First-principles data

Ir(Me-amd)(CO)2 adsorbed on Ir(111) precovered with 7.4 Si per nm² (1.61 nm² cell, Me-amd: N,N'-dimethylacetamidinate) was studied in optB88-vdW//rev-vdW-DF2 (remark: the same calculation in rev-vdW-DF2 missed its lab check on clean surfaces; the surface itself rearranges), where its chemisorption or physisorption energy (negative if bound) equals -3.10 eV.

Within rev-vdW-DF2, AlHCl2 adsorbed on Al/Ru-terminated RuAl(110) (remark: this method missed its lab check; some starts fell apart, so it may be short-lived) is found to have a chemisorption or physisorption energy (negative if bound) of -2.92 eV and a formation energy E_f with respect to solid aluminum and gaseous HCl and H₂ of -4.59 eV.

ClF₃ on hydroxylated bixbyite Y₂O₃(111) with 3.1 bridging OH per nm² (0.52 intact molecules per nm²) was studied in r2SCAN+rVV10 (remark: not checked against measurements; at best metastable, as a reacted form is lower in r2SCAN+rVV10), where its E_slab+ads − E_slab − E_ads,free equals -2.45 eV.

CoCp2 adsorbed on Co/Si-terminated CoSi(100) precovered with 14.1 Si per nm² (surface cell area 1.56 nm²) was studied in r2SCAN+rVV10//rev-vdW-DF2 (remark: the same calculation in rev-vdW-DF2 missed its lab check on clean surfaces; the slab's lower magnetic state isn't used), where its chemisorption or physisorption energy (negative if bound) equals -1.10 eV.

SiCl4 adsorbed on Ni-terminated δ-Ni2Si(100) (axes b < a < c) precovered with 3.8 SiCl per nm² (1.05 nm² cell) was studied in RPBE//rev-vdW-DF2 (remark: the same calculation in rev-vdW-DF2 missed its lab check on clean surfaces), where its chemisorption or physisorption energy (negative if bound) equals 0.38 eV and its adsorption energy relative to that on the clean surface (positive = destabilized) equals 0.29 eV.

Within ωB97M-V//r2SCAN+rVV10, ZnEt2 adsorbed on GaN(10-10), with one F on each top Ga and one H on each top N (1.01 intact molecules per nm²) (remark: not checked against measurements) is found to have an E_slab+ads − E_slab − E_ads,free of -0.91 eV.

Within optB88-vdW//rev-vdW-DF2, MoI₄ adsorbed on Mo(110) with a precoverage of 7.1 CH₃ nm⁻² (surface cell area 1.12 nm²) (remark: the same calculation in rev-vdW-DF2 missed its lab check on clean surfaces; the layer rearranges into a higher form than its reference, and a lower one may exist; an adsorbed state may be short-lived) is found to have a chemisorption or physisorption energy (negative if bound) of -0.94 eV.

atomic Cl adsorbed on Si-terminated CoSi2(111) precovered with 3.6 CO per nm² (1.12 nm² cell) was studied in rev-vdW-DF2 (remark: this method missed its lab check on clean surfaces), where its chemisorption or physisorption energy (negative if bound) equals -3.25 eV and its adsorption energy relative to that on the clean surface (positive = destabilized) equals -0.03 eV.